DFT results

LAK on r2SCAN geometries run on amorphous oxide with a metal composition of In:Ga:Zn = 2:1:1, O atom (bonded to 3 In and 1 Ga; 2.49 Å from the defect) at interstitial H (charge +1; as a hydroxyl; nearest metals In at 2.4 Å, In at 2.5 Å, Ga at 2.6 Å, In at 2.8 Å and In at 3.0 Å) (remark: such values missed their lab check; a learned potential made the glass) finished: ¹⁷O quadrupolar coupling constant C_Q = -3.28 MHz
r²SCAN run on amorphous indium-gallium oxide (1:1 In:Ga), O atom (bonded to 3 In and 1 Ga; 3.15 Å from the defect) at an O vacancy (charge +2; the missing O was bonded to 1 In and 2 Ga; nearest metals Ga at 1.9 Å, In at 2.5 Å, Ga at 2.7 Å, In at 3.4 Å and Ga at 3.5 Å) (remark: such values missed their lab check; a learned potential made the glass; includes a lasting rearrangement of the glass; the sign means little, as η is near 1) finished: ¹⁷O quadrupolar coupling constant C_Q = 3.01 MHz, asymmetry parameter η of the electric field gradient tensor = 0.97
r2SCAN with semicore states run on a-InGaZnO₄ model prepared by cooling at 3 K/ps, O atom (bonded to 1 In, 1 Ga and 2 Zn at 1.87 to 2.27 Å), defect-free, melt-quenched sample 3 (remark: such values missed their lab check; a learned potential made the glass) finished: ¹⁷O quadrupolar coupling constant C_Q = 2.23 MHz
r²SCAN run on amorphous oxide with a metal composition of In:Ga:Zn = 5:1:6, O atom (bonded to 4 In; 2.96 Å from the defect) at interstitial H (charge -1; as H on metal; nearest metals In at 2.1 Å, In at 2.2 Å, In at 2.2 Å, In at 2.9 Å and Zn at 2.9 Å) (remark: such values missed their lab check; a learned potential made the glass; usually not the lowest form at this charge) finished: ¹⁷O quadrupolar coupling constant C_Q = 3.88 MHz, asymmetry parameter η of the electric field gradient tensor = 0.64
HSE06 on r2SCAN geometries run on amorphous In2O3, O atom (bonded to 3 In; to 4 In without the defect; 2.58 Å from the defect) at an O vacancy holding one H (charge +1; as H on metal; the missing O was bonded to 4 In; nearest metals In at 1.8 Å, In at 2.6 Å, In at 2.6 Å, In at 3.6 Å and In at 3.6 Å) (remark: such values missed their lab check; a learned potential made the glass; includes a lasting rearrangement of the glass; the sign means little, as η is near 1) finished: ¹⁷O quadrupolar coupling constant C_Q = -3.93 MHz
r²SCAN run on amorphous oxide with a metal composition of In:Ga:Zn = 3:1:1, O atom (bonded to 2 In and 2 Ga at 1.84 to 2.51 Å), defect-free, melt-quenched sample 4 (remark: such values missed their lab check; a learned potential made the glass) finished: ¹⁷O quadrupolar coupling constant C_Q = 3.13 MHz, asymmetry parameter η of the electric field gradient tensor = 0.85
r²SCAN run on amorphous oxide with a metal composition of In:Ga:Zn = 1:1:4, O atom (bonded to 4 Zn at 1.91 to 2.03 Å), defect-free, melt-quenched sample 3 (remark: such values missed their lab check; a learned potential made the glass) finished: ¹⁷O quadrupolar coupling constant C_Q = 1.98 MHz, asymmetry parameter η of the electric field gradient tensor = 0.20
HSE06 on r2SCAN geometries run on amorphous In-Ga-Zn oxide (In:Ga:Zn = 3:1:2), O atom (neighbours Zn at 1.79 Å (which has 3 O), In at 2.06 Å (5 O), In at 2.06 Å (5 O); 3.19 Å from the defect) at an O vacancy (charge +2; the missing O was bonded to 2 In, 1 Ga and 1 Zn; nearest metals In at 2.1 Å, In at 2.3 Å, Ga at 2.4 Å, Zn at 2.9 Å and Ga at 3.3 Å) (remark: such values missed their lab check; a learned potential made the glass; includes a lasting rearrangement of the glass) finished: ¹⁷O quadrupolar coupling constant C_Q = 5.54 MHz, asymmetry parameter η of the electric field gradient tensor = 0.28
r²SCAN run on amorphous Ga-Zn oxide (Ga:Zn = 5:1), O atom (of a hydroxyl; neighbours Ga at 1.89 Å (which has 5 O), Ga at 1.90 Å (5 O); H at 1.004 Å; 1.0 Å from the defect) at interstitial H (charge +1; as a hydroxyl; nearest metals Zn at 2.4 Å, Ga at 2.6 Å, Ga at 2.6 Å, Zn at 2.8 Å and Zn at 2.8 Å) (remark: such values missed their lab check; a learned potential made the glass; the sign means little, as η is near 1) finished: ¹⁷O quadrupolar coupling constant C_Q = 5.46 MHz, asymmetry parameter η of the electric field gradient tensor = 1
r²SCAN run on amorphous oxide with a metal composition of In:Ga:Zn = 2:2:1, O atom (bonded to 3 In and 1 Zn; 3.20 Å from the defect) at interstitial H (charge -1; as H on metal; nearest metals Zn at 1.6 Å, In at 2.0 Å, In at 3.3 Å, Ga at 3.4 Å and In at 3.6 Å) (remark: such values missed their lab check; a learned potential made the glass; usually not the lowest form at this charge; includes a lasting rearrangement of the glass) finished: ¹⁷O quadrupolar coupling constant C_Q = -1.68 MHz, asymmetry parameter η of the electric field gradient tensor = 0.76
r²SCAN run on amorphous indium-zinc oxide (1:3 In:Zn), O atom (bonded to 1 In and 3 Zn; 3.32 Å from the defect) at an O vacancy holding one H (charge -1; as H on metal; the missing O was bonded to 3 In and 1 Zn; nearest metals In at 1.7 Å, Zn at 2.0 Å, Zn at 2.2 Å, Zn at 2.7 Å and Zn at 3.0 Å) (remark: such values missed their lab check; a learned potential made the glass; it may ionize in a larger cell; metals trap two of the electrons, and in HSE06 such forms are almost never as stable as charge +1) finished: ¹⁷O quadrupolar coupling constant C_Q = 3.14 MHz, asymmetry parameter η of the electric field gradient tensor = 0.85
LAK on r2SCAN geometries run on amorphous In-Ga-Zn oxide (In:Ga:Zn = 4:1:1), O atom (bonded to 2 In and 1 Ga at 1.86 to 2.14 Å), defect-free, quenched sample 4 (remark: such values missed their lab check; a learned potential made the glass) finished: ¹⁷O quadrupolar coupling constant C_Q = 5.07 MHz
r²SCAN run on amorphous oxide with a metal composition of In:Ga:Zn = 4:2:3, O atom (bonded to 1 In, 1 Ga and 1 Zn; 3.68 Å from the defect) at an O vacancy holding one H (charge +1; as H on metal; the missing O was bonded to 2 In and 1 Ga; nearest metals Ga at 1.6 Å, In at 2.1 Å, In at 2.9 Å, In at 3.1 Å and Ga at 3.2 Å) (remark: such values missed their lab check; a learned potential made the glass) finished: ¹⁷O quadrupolar coupling constant C_Q = 4.74 MHz, asymmetry parameter η of the electric field gradient tensor = 0.40
LAK on r2SCAN geometries run on amorphous In-Ga-Zn oxide (In:Ga:Zn = 1:3:6), O atom (bonded to 1 In, 1 Ga and 1 Zn; 3.16 Å from the defect) at an O vacancy (charge 0; the missing O was bonded to 4 Zn; nearest metals Zn at 1.6 Å, Zn at 1.7 Å, Zn at 1.8 Å, Zn at 1.9 Å and Zn at 2.7 Å) (remark: such values missed their lab check; a learned potential made the glass) finished: ¹⁷O quadrupolar coupling constant C_Q = 3.67 MHz
HSE06 on r2SCAN geometries run on amorphous indium-zinc oxide (5:1 In:Zn), O atom (bonded to 3 In and 1 Zn at 2.01 to 2.27 Å), defect-free, melt-quenched sample 1 (remark: such values missed their lab check; a learned potential made the glass) finished: ¹⁷O quadrupolar coupling constant C_Q = -2.73 MHz
LAK on r2SCAN geometries run on amorphous In-Zn oxide (In:Zn = 1:2), O atom (neighbours Zn at 1.92 Å (which has 4 O), In at 2.02 Å (4 O), In at 2.05 Å (5 O); 2.64 Å from the defect) at an O vacancy holding one H (charge +1; as H on metal; the missing O was bonded to 3 In and 1 Zn; nearest metals Zn at 2.1 Å, In at 2.1 Å, In at 2.6 Å, In at 3.1 Å and In at 3.2 Å) (remark: such values missed their lab check; a learned potential made the glass) finished: ¹⁷O quadrupolar coupling constant C_Q = 4.79 MHz, asymmetry parameter η of the electric field gradient tensor = 0.20